formula, symmetry, case, method, calculated band gap E_g [eV], measured
ZrTiAg, -, "thin (101)-oriented layer, about 10 Å thick, with Li for the outermost Ag", HSE06 hybrid DFT, 0.00, -
cubic TiAl₃, -, -, r2SCAN meta-GGA, 0.00, "TiAl3 (phase not stated): band gap 0 eV (metallic, no gap)"
Ba₂Ag, P3̄m1, "(101̄0) slab, 16.4 Å film", HSE06 hybrid DFT, 0.00, -
Zr₂TiO₆, P4₂/mnm, "(100) slab, 9.5 Å film", HISS+SOC, 5.49, -
K2CdSiTe4, I-42m, "(100) surface, 4.2 Å film", HSE06 hybrid DFT, 2.62, -
Sc₄RuPd₃, P4/mmm, "(110) slab, 6.8 Å film", HISS, 0.00, -
Rb₂SbF₅, Cmcm, "(001) slab, 13.6 Å film", HISS+SOC, 6.13, -
La₂Pd₂Au₃, C2/m, -, HSE06 hybrid DFT, 0.00, -
K₂Ag₂TiS₄, P1, -, DFT (PBEsol), 0.22, -
ordered Cd₀.₈Hg₀.₂S₀.₈Se₀.₂, R3m, "(112̄0) slab, 4.2 Å film", DFT (PBEsol), 1.82, -
Pd₂AgGa, -, "thin (110)-oriented layer, about 8 Å thick, with Cd for the outermost Ag", BEEF-vdW, 0.00, -
Pb₂HfRuO₆, I4/m, "(100) slab, 8.5 Å film", HSEsol, 1.55, -